Calculated properties

| compound | case | method | remark | result |
|---|---|---|---|---|
| aqueous Si-O scission with H3PO4 as the etching species (SiF3-OSi(OH)F2 cluster for SiO2) | explicit solvation by 3 further H2O, 1 mol dm⁻³ etchant, by an associative mechanism | ωB97M-V/C-PCM//B3LYP-D4 | this method missed its lab check; the change with temperature is unreliable | log10 of the Eyring rate per bond in s⁻¹ (80 °C, 1 mol/L of etchant) 4.4; log10 of the Eyring rate per bond in s⁻¹ (160 °C, 1 mol/L of etchant) 3.8 |
| the aqueous cleavage of the Si-O bond of Si(OSi(OH)3)(OH)2-OSi(OH)3 (a cluster model of SiO2) by F⁻ | 3 further explicit waters, etchant at 1 mol/L, associative path | r2SCAN-D4/SMD//B3LYP-D4 | this method missed its lab check; the change with temperature is unreliable | log10 of the Eyring rate per bond in s⁻¹ (80 °C, 1 mol/L of etchant) 4.4 |
| the aqueous cleavage of the Ge-Si bond of Ge(SiH3)(OH)2-SiH3 (a cluster model of SiGe) by OH⁻ | 3 further explicit waters, etchant at 1 mol/L, associative path | LC-ωPBE-D3(BJ)/SMD//B3LYP-D4 | this method missed its lab check; the change with temperature is unreliable; ωB97M-V's barriers for Ge and SiGe are far above those from measured etch rates | log10 of the Eyring rate per bond in s⁻¹ (80 °C, 1 mol/L of etchant) -2.0 |
| aqueous cleavage of the Si-H bond of SiH(SiH3)2-H (a cluster model of silicon) by OH⁻ with N(CH3)4⁺ | 3 additional explicit water molecules, 1 M preassociated etchant, associative pathway | ωB97M-V/C-PCM//B3LYP-D4 | this method missed its lab check; the change with temperature is unreliable; rough, as its top isn't a saddle | log10 of the Eyring rate per bond in s⁻¹ (80 °C, 1 mol/L of preassociated etchant) 2.8 |
| the aqueous cleavage of the Si-O bond of Si(CH3)3-OSiH3 (a cluster model of a low-k organosilicate) by HF with acetic acid | 3 further explicit waters, etchant at 1 mol/L, its parts already together, direct path with no adduct | ωB97M-V/C-PCM//B3LYP-D4 | this method missed its lab check; the change with temperature is unreliable | log10 of the Eyring rate per bond in s⁻¹ (80 °C, 1 mol/L of preassociated etchant) -4.8 |
| aqueous oxidation of the Si-Si bond of Si(AsH2)(SiH3)(OH)-SiH3 (a cluster model of silicon with arsenic) by peracetic acid | multistep oxidation in 1 M etchant with 3 extra explicit solvent waters | r2SCAN-D4/SMD//B3LYP-D4 | this method missed its lab check; the change with temperature is unreliable | log10 of the Eyring rate per bond in s⁻¹ (80 °C, 1 mol/L of etchant) 1.5 |
| aqueous-phase scission of the silicon–oxygen bond in Si(OH)3-OSiH3 (a molecular model for SiO2) by H2O2 (whose oxygen–oxygen bond stays intact) | explicit solvation by 3 further H2O, 1 mol dm⁻³ etchant, by an associative mechanism | PBE0-D3(BJ)/SMD//B3LYP-D4 | this method missed its lab check; the change with temperature is unreliable | log10 of the Eyring rate per bond in s⁻¹ (80 °C, 1 mol/L of etchant) -2.7 |
| breaking of the Si–O bond in the SiO2 model compound Si(OSiH3)3-OH by the HO2⁻ ion (its O–O bond remaining unbroken) under aqueous conditions | explicit solvation by 3 further H2O, 1 mol dm⁻³ etchant, by an associative mechanism | PBE0-D3(BJ)/SMD//B3LYP-D4 | this method missed its lab check; the change with temperature is unreliable | log10 of the Eyring rate per bond in s⁻¹ (80 °C, 1 mol/L of etchant) 0.9 |